Simulation summary

r²SCAN+rVV10 shifted to the HSE06 gap run on tin sesquioxide (C2/m) finished: calculated onset energy in excess of the band gap Eg = 0.60 eV, photon energy hν at the 10 per micron onset of direct absorption = 2.70 eV, optical absorption coefficient for vertical transitions at a wavelength of 589 nm = 0.00 per μm, ideal solar cell efficiency for a 0.5 μm thick absorber with direct absorption only = 7.5 %
r²SCAN shifted to the HSE06 gap + SOC run on silver bismuth sulfide (R3̄m) finished: calculated onset energy in excess of the band gap Eg = 0.69 eV, photon energy hν at the 10 per micron onset of direct absorption = 1.64 eV, optical absorption coefficient for vertical transitions at a wavelength of 589 nm = 34 per μm, ideal solar cell efficiency for a 0.5 μm thick absorber with direct absorption only = 12.5 %
r²SCAN+rVV10 shifted to the HSE06 gap run on C₁₂H₁₀BrN₃O₂S (P1̄) finished: calculated onset energy in excess of the band gap Eg = 0.13 eV, photon energy hν at the 10 per micron onset of direct absorption = 2.79 eV, optical absorption coefficient for vertical transitions at a wavelength of 589 nm = 0.00 per μm, ideal solar cell efficiency for a 0.5 μm thick absorber with direct absorption only = 7.3 %
r²SCAN+rVV10 shifted to the HSE06 gap run on InSb2S4Cl (C2/m) finished: calculated onset energy in excess of the band gap Eg = 0.08 eV, photon energy hν at the 10 per micron onset of direct absorption = 2.73 eV, optical absorption coefficient for vertical transitions at a wavelength of 589 nm = 0.00 per μm, ideal solar cell efficiency for a 0.5 μm thick absorber with direct absorption only = 16.1 %
r²SCAN+rVV10 shifted to the HSE06 gap run on KPuBr6 (R-3) finished: calculated onset energy in excess of the band gap Eg = 0.15 eV, photon energy hν at the 10 per micron onset of direct absorption = 1.78 eV, optical absorption coefficient for vertical transitions at a wavelength of 589 nm = 13 per μm, ideal solar cell efficiency for a 0.5 μm thick absorber with direct absorption only = 27.0 %
r²SCAN shifted to the HSE06 gap run on Mg₂BaF₇ (Cmmm) finished: calculated onset energy in excess of the band gap Eg = 0.02 eV, photon energy hν at the 10 per micron onset of direct absorption = 1.93 eV, optical absorption coefficient for vertical transitions at a wavelength of 589 nm = 15 per μm, ideal solar cell efficiency for a 0.5 μm thick absorber with direct absorption only = 25.7 %
r²SCAN shifted to the HSE06 gap run on Pd₂BaF₆ (I4/mmm) finished: calculated onset energy in excess of the band gap Eg = 0.00 eV, photon energy hν at the 10 per micron onset of direct absorption = 2.62 eV, optical absorption coefficient for vertical transitions at a wavelength of 589 nm = 0.00 per μm, ideal solar cell efficiency for a 0.5 μm thick absorber with direct absorption only = 10.4 %
r²SCAN+rVV10 shifted to the HSE06 gap run on CaSr₂BaTe₄ (P2/m) finished: calculated onset energy in excess of the band gap Eg = 0.60 eV, photon energy hν at the 10 per micron onset of direct absorption = 3.17 eV, optical absorption coefficient for vertical transitions at a wavelength of 589 nm = 0.00 per μm, ideal solar cell efficiency for a 0.5 μm thick absorber with direct absorption only = 5.5 %
r²SCAN+rVV10 shifted to the HSE06 gap run on RuKCl₄ (P1̄) finished: calculated onset energy in excess of the band gap Eg = 0.04 eV, photon energy hν at the 10 per micron onset of direct absorption = 3.65 eV, optical absorption coefficient for vertical transitions at a wavelength of 589 nm = 5.8 per μm, ideal solar cell efficiency for a 0.5 μm thick absorber with direct absorption only = 18.2 %
r²SCAN+rVV10 shifted to the HSE06 gap run on selenium disulfide (P1) finished: calculated onset energy in excess of the band gap Eg = 0.63 eV, photon energy hν at the 10 per micron onset of direct absorption = 3.38 eV, optical absorption coefficient for vertical transitions at a wavelength of 589 nm = 0.00 per μm, ideal solar cell efficiency for a 0.5 μm thick absorber with direct absorption only = 3.0 %
r²SCAN+rVV10 shifted to the HSE06 gap run on Au₂CuRbS₂ (C2/m) finished: calculated onset energy in excess of the band gap Eg = 0.62 eV, photon energy hν at the 10 per micron onset of direct absorption = 2.97 eV, optical absorption coefficient for vertical transitions at a wavelength of 589 nm = 0.00 per μm, ideal solar cell efficiency for a 0.5 μm thick absorber with direct absorption only = 7.6 %
r²SCAN shifted to the HSE06 gap run on SrYCuSe3 (Cmcm) finished: calculated onset energy in excess of the band gap Eg = 0.71 eV, photon energy hν at the 10 per micron onset of direct absorption = 3.56 eV, optical absorption coefficient for vertical transitions at a wavelength of 589 nm = 0.00 per μm, ideal solar cell efficiency for a 0.5 μm thick absorber with direct absorption only = 9.0 %
r²SCAN shifted to the HSE06 gap + SOC run on PbRb₃Ge₂Cl₉ (P3̄m1) finished: calculated onset energy in excess of the band gap Eg = 0.19 eV, photon energy hν at the 10 per micron onset of direct absorption = 2.31 eV, optical absorption coefficient for vertical transitions at a wavelength of 589 nm = 5.3 per μm, ideal solar cell efficiency for a 0.5 μm thick absorber with direct absorption only = 26.1 %
r²SCAN shifted to the HSE06 gap run on KF₆H (C2/m) finished: calculated onset energy in excess of the band gap Eg = 0.03 eV, photon energy hν at the 10 per micron onset of direct absorption = 5.04 eV, optical absorption coefficient for vertical transitions at a wavelength of 589 nm = 0.00 per μm, ideal solar cell efficiency for a 0.5 μm thick absorber with direct absorption only = 0.0 %
r²SCAN+U+rVV10 shifted to the HSE06 gap run on MoTlCl₅ (P1̄) finished: calculated onset energy in excess of the band gap Eg = 0.50 eV, photon energy hν at the 10 per micron onset of direct absorption = 2.44 eV, optical absorption coefficient for vertical transitions at a wavelength of 589 nm = 2.5 per μm, ideal solar cell efficiency for a 0.5 μm thick absorber with direct absorption only = 18.4 %
r²SCAN+rVV10 shifted to the HSE06 gap run on Rb2Hg2Te2Se (C2/m) finished: calculated onset energy in excess of the band gap Eg = 0.29 eV, photon energy hν at the 10 per micron onset of direct absorption = 1.74 eV, optical absorption coefficient for vertical transitions at a wavelength of 589 nm = 13 per μm, ideal solar cell efficiency for a 0.5 μm thick absorber with direct absorption only = 24.1 %
r²SCAN+rVV10 shifted to the HSE06 gap run on BiBa₅SbO₂ (P4/mmm) finished: calculated onset energy in excess of the band gap Eg = 0.23 eV, photon energy hν at the 10 per micron onset of direct absorption = 1.92 eV, optical absorption coefficient for vertical transitions at a wavelength of 589 nm = 12 per μm, ideal solar cell efficiency for a 0.5 μm thick absorber with direct absorption only = 22.9 %
r²SCAN shifted to the HSE06 gap run on Os₃YO₉ (P2₁/m) finished: calculated onset energy in excess of the band gap Eg = 0.13 eV, photon energy hν at the 10 per micron onset of direct absorption = 1.60 eV, optical absorption coefficient for vertical transitions at a wavelength of 589 nm = 51 per μm, ideal solar cell efficiency for a 0.5 μm thick absorber with direct absorption only = 29.5 %
r²SCAN+U shifted to the HSE06 gap run on MgTi2O4 (I41/a) finished: calculated onset energy in excess of the band gap Eg = 0.71 eV, photon energy hν at the 10 per micron onset of direct absorption = 2.65 eV, optical absorption coefficient for vertical transitions at a wavelength of 589 nm = 0.74 per μm, ideal solar cell efficiency for a 0.5 μm thick absorber with direct absorption only = 14.6 %
r²SCAN+rVV10 shifted to the HSE06 gap run on Pr₂GeBrCl (P3m1) (remark: 4f levels left out) finished: calculated onset energy in excess of the band gap Eg = 0.32 eV, photon energy hν at the 10 per micron onset of direct absorption = 0.85 eV, ideal solar cell efficiency for a 0.5 μm thick absorber with direct absorption only = 10.0 %
r²SCAN+U shifted to the HSE06 gap run on Cr₃MnP₆Te₂O₂₄ (P1) finished: calculated onset energy in excess of the band gap Eg = 0.02 eV, photon energy hν at the 10 per micron onset of direct absorption = 2.81 eV, optical absorption coefficient for vertical transitions at a wavelength of 589 nm = 0.00 per μm, ideal solar cell efficiency for a 0.5 μm thick absorber with direct absorption only = 14.6 %
r²SCAN+rVV10 shifted to the HSE06 gap run on CaAg2GeSe4 (I222) finished: calculated onset energy in excess of the band gap Eg = 1.26 eV, photon energy hν at the 10 per micron onset of direct absorption = 2.66 eV, optical absorption coefficient for vertical transitions at a wavelength of 589 nm = 1.7 per μm, ideal solar cell efficiency for a 0.5 μm thick absorber with direct absorption only = 8.4 %
r²SCAN+rVV10 shifted to the HSE06 gap run on K₈Sb₂Se (Immm) finished: calculated onset energy in excess of the band gap Eg = 0.21 eV, photon energy hν at the 10 per micron onset of direct absorption = 2.21 eV, optical absorption coefficient for vertical transitions at a wavelength of 589 nm = 7.7 per μm, ideal solar cell efficiency for a 0.5 μm thick absorber with direct absorption only = 28.2 %
r²SCAN+rVV10 shifted to the HSE06 gap run on Na3Nd2ErTe6 (C2/m) (remark: 4f levels left out) finished: calculated onset energy in excess of the band gap Eg = 0.99 eV, photon energy hν at the 10 per micron onset of direct absorption = 2.81 eV, optical absorption coefficient for vertical transitions at a wavelength of 589 nm = 0.00 per μm, ideal solar cell efficiency for a 0.5 μm thick absorber with direct absorption only = 5.7 %
r²SCAN shifted to the HSE06 gap run on Cu₂CeBa₂S₅ (C2/m) finished: calculated onset energy in excess of the band gap Eg = 0.25 eV, photon energy hν at the 10 per micron onset of direct absorption = 2.07 eV, optical absorption coefficient for vertical transitions at a wavelength of 589 nm = 10 per μm, ideal solar cell efficiency for a 0.5 μm thick absorber with direct absorption only = 24.7 %
r²SCAN shifted to the HSE06 gap run on silver metagermanate (P2₁2₁2₁) finished: calculated onset energy in excess of the band gap Eg = 0.03 eV, photon energy hν at the 10 per micron onset of direct absorption = 3.46 eV, optical absorption coefficient for vertical transitions at a wavelength of 589 nm = 3.4 per μm, ideal solar cell efficiency for a 0.5 μm thick absorber with direct absorption only = 30.7 %
r²SCAN+rVV10 shifted to the HSE06 gap run on BiInSn2Se5 (Cmc21) finished: calculated onset energy in excess of the band gap Eg = 0.10 eV, photon energy hν at the 10 per micron onset of direct absorption = 2.00 eV, optical absorption coefficient for vertical transitions at a wavelength of 589 nm = 17 per μm, ideal solar cell efficiency for a 0.5 μm thick absorber with direct absorption only = 28.8 %
r²SCAN shifted to the HSE06 gap run on AlSrGeH (P3m1) finished: calculated onset energy in excess of the band gap Eg = 0.56 eV, photon energy hν at the 10 per micron onset of direct absorption = 2.30 eV, optical absorption coefficient for vertical transitions at a wavelength of 589 nm = 7.5 per μm, ideal solar cell efficiency for a 0.5 μm thick absorber with direct absorption only = 16.8 %
r²SCAN+rVV10 shifted to the HSE06 gap run on Tl3La3NpS8 (R-3m) finished: calculated onset energy in excess of the band gap Eg = 0.96 eV, photon energy hν at the 10 per micron onset of direct absorption = 3.55 eV, optical absorption coefficient for vertical transitions at a wavelength of 589 nm = 0.00 per μm, ideal solar cell efficiency for a 0.5 μm thick absorber with direct absorption only = 6.6 %
r²SCAN+U shifted to the HSE06 gap run on SnFeTl₂F₆ (Pmmn) finished: calculated onset energy in excess of the band gap Eg = 1.50 eV, photon energy hν at the 10 per micron onset of direct absorption = 4.49 eV, optical absorption coefficient for vertical transitions at a wavelength of 589 nm = 0.00 per μm, ideal solar cell efficiency for a 0.5 μm thick absorber with direct absorption only = 2.2 %
r²SCAN+rVV10 shifted to the HSE06 gap run on PuCe₃Rb₄S₈ (R3̄m) finished: calculated onset energy in excess of the band gap Eg = 0.00 eV, photon energy hν at the 10 per micron onset of direct absorption = 4.56 eV, optical absorption coefficient for vertical transitions at a wavelength of 589 nm = 0.00 per μm, ideal solar cell efficiency for a 0.5 μm thick absorber with direct absorption only = 8.2 %
r²SCAN+rVV10 shifted to the HSE06 gap run on U₂Tl₃KTe₆ (C2/m) finished: calculated onset energy in excess of the band gap Eg = 0.19 eV, photon energy hν at the 10 per micron onset of direct absorption = 1.86 eV, optical absorption coefficient for vertical transitions at a wavelength of 589 nm = 20 per μm, ideal solar cell efficiency for a 0.5 μm thick absorber with direct absorption only = 27.0 %